Calculated properties

TaNbPt$_4$Al$_{10}$ [Cmmm] by PET-OMat-S (machine-learned potential) (remark: doubtful: the cells may differ in a second way, such as a distortion that only some of them made, so their differences needn't come from the stated change) => NbPt$_2$Al$_5$–TaPt$_2$Al$_5$ mixing energy (I4/mmm endmembers as reference) 10.35 meV atom⁻¹